Calculated properties

Within the study of a defect (r2SCAN, against HSE06's band edges), a H<sub>i</sub> center in zinc-blende RuC is found to have a ΔH<sub>f</sub> of the defect at E<sub>F</sub> = E<sub>VBM</sub> + E<sub>g</sub>/2 in its most favorable growth limit of 1.48 eV.
Within the study of a defect (r2SCAN, against HSE06's band edges), a Cl<sub>i</sub> center in CaSc<sub>2</sub>TeO<sub>7</sub> in Cmcm, no. 63 is found to have a ΔH<sub>f</sub> of the defect at E<sub>F</sub> = E<sub>VBM</sub> + E<sub>g</sub>/2 in its most favorable growth limit of 4.42 eV and a chlorine interstitial defect formation energy relative to the pure element, with the Fermi level at midgap of 3.22 eV.
Te vacancy in Sr4GeTe2 in I-42d was studied in the study of a defect (r2SCAN+rVV10, against HSE06's band edges), where its ΔH<sub>f</sub> of the defect at E<sub>F</sub> = E<sub>VBM</sub> + E<sub>g</sub>/2 in its most favorable growth limit equals 0.33 eV.
An Ag<sub>i</sub> center in inverse spinel MgAl<sub>2</sub>O<sub>4</sub> in P4<sub>1</sub>22, no. 91 was studied in the study of a defect (r2SCAN, against HSE06's band edges), where its ΔH<sub>f</sub> of the defect at E<sub>F</sub> = E<sub>VBM</sub> + E<sub>g</sub>/2 in its most favorable growth limit equals 7.34 eV and its silver interstitial defect formation energy relative to the pure element, with the Fermi level at midgap equals 7.34 eV.
Within the study of a defect (r2SCAN, against HSE06's band edges), a H<sub>i</sub> center in Be<sub>2</sub>SiC<sub>2</sub> in P-4m2, no. 115 is found to have a ΔH<sub>f</sub> of the defect at E<sub>F</sub> = E<sub>VBM</sub> + E<sub>g</sub>/2 in its most favorable growth limit of 1.41 eV.
A Cl<sub>i</sub> center in kyawthuite (BiSbO<sub>4</sub>) in C2/c, no. 15 was studied in the study of a defect (r2SCAN, against HSE06's band edges), where its ΔH<sub>f</sub> of the defect at E<sub>F</sub> = E<sub>VBM</sub> + E<sub>g</sub>/2 in its most favorable growth limit equals 5.22 eV and its chlorine interstitial defect formation energy relative to the pure element, with the Fermi level at midgap equals 4.02 eV.
A P<sub>S</sub> center in Zn<sub>3</sub>BeAlAsS<sub>4</sub> in P1, no. 1 was studied in the study of a defect (r2SCAN, against HSE06's band edges, with one trapped carrier's self-interaction removed), where its ΔH<sub>f</sub> of the defect at E<sub>F</sub> = E<sub>VBM</sub> + E<sub>g</sub>/2 in its most favorable growth limit equals 0.24 eV.
A H<sub>i</sub> center in Be<sub>3</sub>CdPo<sub>4</sub> in I-42m, no. 121 was studied in the study of a defect (r2SCAN+rVV10, against HSE06's band edges), where its ΔH<sub>f</sub> of the defect at E<sub>F</sub> = E<sub>VBM</sub> + E<sub>g</sub>/2 in its most favorable growth limit equals 1.22 eV.
Within the study of a defect (r2SCAN, against HSE06's band edges), an Ar<sub>i</sub> center in ZnSiN<sub>2</sub> in P-4m2, no. 115 is found to have a ΔH<sub>f</sub> of the defect at E<sub>F</sub> = E<sub>VBM</sub> + E<sub>g</sub>/2 in its most favorable growth limit of 10.80 eV and an interstitial formation energy at mid-gap (elemental reference) of 10.80 eV.
Within the study of a defect (r2SCAN, against HSE06's band edges), interstitial H in LiGa2ZrTa3O13 in P21 is found to have a ΔH<sub>f</sub> of the defect at E<sub>F</sub> = E<sub>VBM</sub> + E<sub>g</sub>/2 in its most favorable growth limit of -0.35 eV.
A H<sub>i</sub> center in Tl<sub>2</sub>Pd<sub>3</sub>Se<sub>4</sub> in Fmmm, no. 69 was studied in the study of a defect (r2SCAN+rVV10, against HSE06's band edges), where its ΔH<sub>f</sub> of the defect at E<sub>F</sub> = E<sub>VBM</sub> + E<sub>g</sub>/2 in its most favorable growth limit equals 1.23 eV.
Within the study of a defect (r2SCAN+rVV10, against HSE06's band edges), a S<sub>Cl</sub> center in K<sub>2</sub>SeCl<sub>4</sub> in I4/mmm, no. 139 is found to have a ΔH<sub>f</sub> of the defect at E<sub>F</sub> = E<sub>VBM</sub> + E<sub>g</sub>/2 in its most favorable growth limit of 0.90 eV.